Hf$_9$TiIn$_2$ (P4/mmm, no. 123), Ta dopant on a Hf site (Ta$_{\mathrm{Hf}}$) (site 2 of 4), 1 in 18; DFT-r2SCAN; density of states N(E) averaged over approximately E$_F$ ± 0.4 eV: 0.998 states/eV per atom